Simulation summary

A W atom (in C10H24N3W; bonded to 3 N, and to 2 O of the surface) of the adsorbed product of the step O-H* + W(NtBu)2(NMe2)2 → O-W(NtBu)2(NMe2)* + HNMe2 on OH-terminated m-HfO₂(1̄11) (terminal OH: 2.3 nm⁻², bridging OH: 2.3 nm⁻²) (areal coverage of 0.76 per square nanometer) was studied in r²SCAN ΔSCF on r²SCAN+rVV10 geometries (remark: not checked against measurements; the product may have lower forms; less sure for a transition metal in a compound), where its core-level W 4f7/2 binding-energy shift (relative to W bonded to 4 N in gaseous W(NtBu)2(NMe2)2) equals 0.58 eV, its initial-state part of the W 4f7/2 shift (relative to W bonded to 4 N in gaseous W(NtBu)2(NMe2)2) equals 1.59 eV and its final-state (screening) part of the W 4f7/2 shift (relative to W bonded to 4 N in gaseous W(NtBu)2(NMe2)2) equals -1.01 eV.
Ru(101̄1) with H at the transition state for inward diffusion (10.6×10¹⁴ H atoms/cm² adlayer (7 per cell), weakest-bound atom, others on the surface, between most stable sites at ≤ 2.15 Å and 2.15–4.3 Å depth) was studied in rev-vdW-DF2, where its ν_⊥(H) (lower of two modes perpendicular to the path, fixed host) equals 1751 cm⁻¹ and its H vibrational frequency (higher of two transverse modes, frozen lattice) equals 1838 cm⁻¹.
Within r2SCAN, V_O defect in amorphous In-Ga-Zn oxide, In/Ga/Zn = 4/2/3 (remark: a learned potential made the glass; not checked against measurements) is found to have a σ(E_m,min) over sites, single vacancy hop, q = +2 of 0.29 eV.
One impact of a neutral 25 eV Ar atom on clean Al(111) (incidence: normal, aim offset: 0.1 Å from the highest Al, impact parameters: 0.10 Å (Al, top) and 1.54 Å (Al, 2.5 Å below top), slab: 0 K, depth origin: highest host atom (negative = above)) was studied in r²SCAN molecular dynamics (remark: one trajectory, not a mean), where its E_kin of the slab at 326.1 fs equals 4.27 eV.
Within PBEsol ΔSCF on r²SCAN+rVV10 geometries, a surface Si atom (bonded to 3 O, and to N of the adsorbate; 1.5 Å below the adsorbate-free surface's top heavy atom) beside reacted atomic N (turned into CH3N (with CH3 from the slab, on Si)) on a-SiO₂ (4.1 Si-CH₃/nm²) (areal coverage of 0.69 per square nanometer) (remark: its lab check passed, but had no case like this; one small patch, and a learned potential made the glass; other products may be lower) is found to have a Si 2p3/2 BE (vs. E_vac of the adsorbate-free surface, one-point calibration to experiment) of 107.48 eV and a Si 2p3/2 chemical shift referenced to the substrate's own Si 2p3/2 line of -0.35 eV.
the aqueous cleavage of the Si-N bond of SiCl(OH)2-NHSiH3 (a cluster model of nitride with leftover Cl) by HF with H3PO4 (reactants plus 3 explicit H2O, preformed etchant complex conc. 1 M, associative mechanism, alt. to lowest path found) was studied in PBE0-D3(BJ)/SMD//B3LYP-D4 (remark: this method missed its lab check; ωB97M-V's Si-N barriers are far below those from measured etch rates), where its free energy of activation ΔG_act (25 °C, max. rise from reactants or any prior minimum) equals 51.2 kJ/mol.
An O atom (in C6O5W; bonded to C; 5.2 Å above the adsorbate-free surface's top heavy atom) of reacted W(CO)6 (split into C6O5W (on Ga and N) and O (on Ga)) on clean (101̄0) surface of GaN (areal coverage of 1.01 per square nanometer) was studied in PBEsol ΔSCF on r²SCAN+rVV10 geometries (remark: its lab check passed, but had no case like this; other products may be lower; less sure, as electrons probably drifted into a level that the hole pulls down), where its O 1s BE (vs. E_vac of the adsorbate-free surface, one-point calibration to experiment) equals 538.70 eV.
an As vacancy with added O near the interface of Al₂O₃ on GaAs(001) terminated by Ga (d = 1.7 Å into GaAs, measured from interface 1 (Al₂O₃ on the upper, cation-terminated (001) face of GaAs)) was studied in HSE06 (remark: one site in one model), where its net spin moment, q = -1 equals 0.00 μ_B, its nearest-neighbor distance of the O atom, to Ga, charge state -1 equals 1.973 Å and its intrinsic atomic orbital charge, O atom, q = -1 equals -0.72 e.
An ordered monolayer of the amine C6H7N (R-NH2 → RNH2*, R = phenyl) on bare tetragonal SrTiO3(001), SrO-ended (2.2 molecules per nm², 2 per cell) was studied in rev-vdW-DF2 (remark: this kind of calculation missed its lab check; protons moved, so the layer isn't quite the equation's product), where its molecular layer thickness, taken as the vertical distance from the uncoated surface's top atom to the layer's top atom, H not counted equals 3.9 Å.
The reaction Ge-H* + Ti(NMe2)4 → Ge-Ti(NMe2)3* + HNMe2 (ligand exchange on a hydrogen-ended surface) on H-terminated Ge(100)-(2×1) with one H per dimer atom (1.28 nm² simulation cell) was studied in transition-state theory on r²SCAN+rVV10 (remark: not checked against measurements; a lower path may exist), where its log10(k/s⁻¹) from the adsorbed state at 100 °C equals 9.2, its log10(k/s⁻¹) from the adsorbed state at 200 °C equals 10.0, its log10(k/s⁻¹) from the adsorbed state at 300 °C equals 10.5 and its log10(k/s⁻¹) from the adsorbed state at 400 °C equals 10.9.
An O atom (in CO; bonded to C) of reacted Mo(CO)6 (split into C5MoO5 (on Ge and Si) and CO (on Si)) on clean Si₀.₅Ge₀.₅(100)-p(2×2) with buckled dimers (areal coverage of 0.82 per square nanometer) was studied in HSE06 ΔSCF on r²SCAN+rVV10 geometries (remark: its lab check passed, but had no case like this; one random arrangement of the alloy; other products may be lower; less sure, as electrons probably drifted into a level that the hole pulls down), where its O 1s BE (vs. E_vac of the adsorbate-free surface, one-point calibration to experiment) equals 538.46 eV.
The P–N complex (P_Si–N_O) in zircon-type ZrSiO₄ (charge -1, spin 1/2, about C1 symmetry, nucleus: O with 1 Si at 1.61 Å and 2 Zr at 2.19 to 2.22 Å, 2.22 Å from the atom with the most spin) was studied in HSE06 (remark: this charge is never the stable one; the sign means little, as η is near 1), where its ¹⁷O quadrupole coupling constant equals -2.74 MHz and its EFG asymmetry (V_xx − V_yy)/V_zz equals 0.95.
The In–Ga complex (In_Si–Ga_Si) in diamond cubic silicon (overall spin moment 1 μB when the defect charge is -1, 0 μB when it is -2) was studied in HSE06 + one-dimensional multiphonon theory (remark: the pair isn't bound at some charges; depends on where the coupling is taken; such values missed their lab check badly, and real capture can be far faster), where its electron-capture cross section of the -1 charge state at 300 K, direct multiphonon process equals 4.2e-19 cm², its electron-capture cross section of the -1 charge state at 150 K, direct multiphonon process equals 1e-19 cm², its electron-capture cross section of the -1 charge state at 450 K, direct multiphonon process equals 7.1e-19 cm², its electron capture coefficient C_n at 300 K by direct multiphonon capture, initial charge state -1 equals 8.8e-12 cm³/s and its apparent activation energy for thermally activated electron capture, from σ_n(T) near 300 K, capture at charge -1 equals 0.04 eV.
the gas-phase addition pathway from RuO₄ + HF to RuO₃(OH)F was studied in ωB97X-D3(BJ) (remark: a species has a lower, rearranged form), where its Hirshfeld atomic charge q(Ru) in the product equals 1.07 e.
the first-order saddle point on the gas-phase protolysis pathway from W(NH₂)₃Cl₃ + NH₃ to W(NH₂)₄Cl₂ + HCl (step 2 of 2 along the singlet reaction coordinate) was studied in ωB97X-D3(BJ), where its abs(ν_imag) equals 226 cm⁻¹ and its Hirshfeld charge of the first reactant fragment equals -0.04 e.
A Cr-on-La substitution (Cr_La) in hexagonal lanthanum oxide (P3̄m1) (overall spin moment 5 μB when the defect charge is -2, 4 μB when it is -3) was studied in r2SCAN (remark: one charge is never the lowest (negative U); the spin is unsure; it has rearranged away from the named sites; one vibration describes it poorly; from an extrapolated curve; such values missed their lab check), where its Huang–Rhys factor for lattice relaxation after the charge-state change -2 → -3, evaluated in charge state -3 equals 48.
Within ωB97M-V/SMD//B3LYP-D4, the aq. reaction forming Si(OH)₄ plus SiH(GeH₃)(SiH₃)₂ from H₂O plus Si(OH)₃(Si(GeH₃)(SiH₃)₂) (1 M in pure H2O, no dissociation, no explicit solvent waters) (remark: checked against only a few measurements) is found to have a reaction free energy at 25 °C of -115.3 kJ/mol and a ΔE_elec of reaction of -92.8 kJ/mol.
The band of the Mo-Cl stretch of Cl bonded to Mo (one mode per cell) at the reacting site after the step MoO2Cl2 → MoO2Cl* + Cl* on uncovered InP(110) (slab model with a cell area of 1.5 nm²) was studied in PBEsol (remark: not checked against measurements; the product may have lower forms), where its per-cell infrared absorption intensity for light polarized normal to the surface equals 41 km/mol.
silicon–oxygen bond rupture by F⁻ in water for the SiF₃–OTi(OH)₃ cluster representing titanium silicate (3 added explicit waters, c(etchant) = 1 mol/L, associative path instead of the lowest path located) was studied in ωB97M-V/SMD//B3LYP-D4 (remark: this method missed its lab check; the metal has fewer neighbors than in many solids, so may react far more easily than its film; the metal may hold too few waters; forms with a further bridge, which can be much lower, were left out), where its free energy of activation ΔG_act (25 °C, max. rise from reactants or any prior minimum) equals 55.1 kJ/mol.
the second intermediate in the aqueous cleavage of the Si-Ge bond of SiH(GeH3)2-GeH3 (a cluster model of SiGe) by HF2⁻ with NH4⁺ (3 further explicit waters, etchant at 1 mol/L, its parts already together, associative path; at this point: with the bond broken and a new group on the center) was studied in B3LYP-D4/C-PCM, where its r(Si–Ge_leaving) equals 3.536 Å, its Si–F distance to the incoming group equals 1.697 Å and its angle θ between the newly formed bond and the bond to the leaving group (LG) equals 161 degrees.
a single sulfur adatom on the clean (001) face of tetragonal W₂N isostructural with β-Mo₂N was studied in RPBE (remark: the same calculation in r2SCAN+rVV10 missed its lab check on barriers; the surface is metastable, as it has a lower form), where its lowest hopping diffusion barrier equals 1.140 eV and its hopping diffusion barrier E_hop along the next-easiest direction after the easiest equals 1.438 eV.
The ligand transfer F* + B(CH3)3 → CH3* + BF(CH3)2, which hands CH3 to a top Hf atom (originally bonded to 6 F) on non-crystalline HfF₄ (in-plane supercell area: 1.39 nm2) was studied in r²SCAN+rVV10 (remark: this method missed its lab check on barriers; a lower path may exist; one site of one small amorphous model), where its activation energy E_a, referenced to the adsorbed state equals 0.56 eV, its transition-state energy relative to the separated reactants equals 0.12 eV, its transition-state energy relative to the adsorbed products equals 0.11 eV and its overall activation energy with desorption included, taken as the largest climb from any state to a later one equals 1.20 eV.
Within ωB97M-V/SMD//B3LYP-D4, the aqueous cleavage of the Si-C bond of Si(OSiH3)(OH)2-CH3 (a cluster model of a low-k organosilicate) by water (helped by NH3) (3 further explicit waters, etchant at 1 mol/L, associative path) (remark: this method missed its lab check) is found to have a complexation free energy at 25 °C (reactant complex minus separated reactants) of 21.8 kJ/mol, a ΔG_TS1 referenced to the separate reactants (Si–O bond making and H transfer, T = 25 °C) of 62.3 kJ/mol, a G(adduct intermediate) − G(separated reactants) at 25 °C of 62.1 kJ/mol, a G_rel(TS2) at 25 °C (Si–C bond rupture and H transfer, separated reactants = 0) of 153.6 kJ/mol and a Gibbs free energy change from the separated reactants to the product complex at 25 °C of -72.3 kJ/mol.
Within optB88-vdW//rev-vdW-DF2, WCl₆(g) + 3 HCHO(g) → W(s) + 3 CO(g) + 6 HCl(g) (remark: this method missed its lab check, putting depositions too far uphill) is found to have an electronic energy change of the reaction, ΔE of 2.79 eV, a ΔG_rxn (200 °C, each gas at 1 bar) of -1.08 eV, a ΔG_rxn (300 °C, each gas at 1 bar) of -1.78 eV and a ΔG_rxn (400 °C, each gas at 1 bar) of -2.48 eV.